SrAu2Al2 [P4/nmm]
functional: r2SCAN, for the best-conducting or the mean polarisation
lowest plasmon energy (best-conducting or mean polarization): 8.48 eV

Pb3IBrF4 [I4mm]
functional: r2SCAN+rVV10
crystal density: 7.70 g/cc
energy relative to competing phases: 13 meV atom⁻¹
E_coh: 3.80 eV per atom

K2NaAlAs2 [Ibam]
functional: r2SCAN+rVV10
enthalpy of formation: -0.73 eV per atom

butter of antimony [P63/mmc]
functional: HSE06
computed direct gap Eg^dir: 3.88 eV

Y2InH2 [I4/mmm]
functional: phonons alone in r2SCAN, at 300 K
electron MFP at room temperature from r²SCAN: 9.5 nm

Hg3Sb2Se6 [I-43m]
functional: r2SCAN+rVV10
volume per atom: 31.9 Å^3/atom

YTe2 [P4/nmm]
functional: GGA-PBEsol
phonon-limited resistivity along the most conductive direction at room temperature: 19.80 uOhm cm
resistivity anisotropy ρ_max/ρ_min: 25.69
Ziman resistivity ρe-ph at T = 77 K: 6.23 uOhm cm
phonon-limited temperature coefficient of resistivity α (300 K): 0.34 % per K
Drude transport lifetime τtr at room temperature: 6.9 fs
ħω_p (PBEsol): 4.95 eV

Tl2Ba3N4 [Pnna]
functional: r²SCAN
optical permittivity ε_opt: 7.86
wavenumber of the lowest optical phonon at the Γ point: 2 cm-1
highest optical phonon frequency for q → 0 including the nonanalytic term: 489 cm-1